First-principles data

[HSE] NaLiBa2H6 in P4/mmm, tetragonal: computed widest gap near the Fermi level = 3.124 eV, computed gap between filled and empty levels = 3.124 eV
[GGA-PBEsol] CaTiF5 in C2/c, Pb substituting for Ti, 16.7% Pb: net spin moment of the cell = 4 μB, largest spin moment on one atom = 0.664 μB
[GGA-PBEsol] ScNbCo2 in P4/mmm, tetragonal: density of states within about 0.2 eV of the Fermi level = 1.104 states/eV per atom, mean Fermi velocity = 2.375 10⁵ m/s, spin polarisation near the Fermi level = 7.83 %, shear modulus (Hill average) = 39.48 GPa, Young's modulus (Hill average) = 107.8 GPa, elastic constant C11 = 158.9 GPa
[HSE] Cs4In2S5 in P-1, triclinic, Tl replacing Cs (Tl_Cs) (4-fold site), on 1 of 16 sublattice sites: computed widest gap near the Fermi level = 3.208 eV, computed gap between filled and empty levels = 3.208 eV
[r²SCAN] Pb4S3Se in Fmm2, orthorhombic: computed widest gap near the Fermi level = 0.614 eV, computed gap between filled and empty levels = 0.614 eV
[GGA-PBEsol] SmSF in P4/nmm, tetragonal, neutral vacancy on the Sm sublattice (V_Sm), simulation box of 24 atoms: density of states within about 0.4 eV of the Fermi level = 2.173 states/eV per atom, spin polarisation near the Fermi level = 85.20 %, net spin moment of the cell = 32.56 μB, largest spin moment on one atom = 5.072 μB
[vdW-DF] MgVO3 in Cmcm (remark: doubtful: it includes the strain energy of another functional's geometry): formation energy = -2.80 eV per atom
[r²SCAN] BaPd5 in P6/mmm, Au substituting for Pd (8-fold site), 1 in 30: lattice constant a = 5.549 Å, lattice constant c = 4.364 Å, mean distance from the doped site to its 8 nearest neighbours = 2.774 Å, change in volume per atom = 0.487 %
[GGA-PBEsol] BeHgS2 in Pmn21: bulk modulus = 72 GPa
[MEAM (force field)] Co2Pt7 in Fmmm: volume = 14.4 Å³ per atom
[r²SCAN] VNi2Zn in P4/mmm, neutral Ni vacancy, 32-atom cell: density of states within about 0.4 eV of the Fermi level = 0.703 states/eV per atom
[LDA] Ge3Si4 in R-3m, neutral Ge interstitial, 42-atom cell, Si-rich (remark: doubtful: it includes the strain energy of another functional's geometry): formation energy = 2.97 eV